DFT results

amorphous In-Ga-Zn oxide (In:Ga:Zn = 1:3:6), O atom (bonded to 2 Ga and 1 Zn; 3.51 Å from the defect) at an O vacancy holding one H (charge +1; as H on metal; the missing O was bonded to 1 In, 1 Ga and 1 Zn; nearest metals Ga at 2.0 Å, Zn at 2.3 Å, In at 2.7 Å, Zn at 3.3 Å and Zn at 3.5 Å)
functional: LAK on r²SCAN geometries
remark: such values missed their lab check; a learned potential made the glass; includes a lasting rearrangement of the glass
¹⁷O QCC (C_Q): 4.70 MHz

[Ni(H2O)6]²⁺ + C4H4NO2⁻ = [Ni(C4H4NO2)(H2O)5]⁺ + H2O (aqueous), ligand, in any protonation state: succinimidate
functional: ωB97M-V/SMD//B3LYP-D4 with 12 explicit outer waters
remark: this method missed its lab check; the method's mean absolute error on like measurements is 1.8 log units; a structure keeps a stray imaginary mode
log10 of the association constant at 25 °C: 6.9
ΔG°_rxn(25 °C): -39.6 kJ/mol